Simulation summary

| Compound | System | Theory | Remark | Aluminum 2p3/2 ionisation energy referred to the adsorbate-free surface's vacuum level after calibration against a single measured line [eV] |
|---|---|---|---|---|
| clean amorphous Al2O3 | surface Al atom (bonded to 4 O, and to Cl of the adsorbate; 1.0 Å below the adsorbate-free surface's top heavy atom) beside reacted TiCl4 (split into Cl3Ti (on Al and O) and Cl (on Al)), coverage 0.90 per nm² | PBEsol ΔSCF on r2SCAN+rVV10 geometries | its lab check passed, but had no case like this; one small patch, and a learned potential made the glass; its calibration, in a metal, may not carry over; other products may be lower | 80.13 |